DFT results

Q: What does r²SCAN give for diffusion of the pair of substitutional O and a vacancy on N sites along the Σ17 (410)[001] symmetric tilt grain boundary in rock-salt TiN (remark: not checked against measurements)?
A: The defect formation energy at the boundary minus that of the same defect in bulk TiN is -0.28 eV.